r2SCAN gives the (121) surface of TiTaAl2 (space group Pmmn) a work function of 4.28 eV.